Calculated properties

We ran r2SCAN on HSE06 geometries on an interstitial zirconium atom in Si (charge 0, spin 1, about C3v symmetry, nucleus: Si with 4 Si at 2.31 to 2.35 Å, 4.84 Å from the atom with the most spin, mean of 3 alike) (remark: the ground state is unsure; not fully relaxed) and found that its spin density integrated over the atom's Voronoi cell is 0.013 electrons.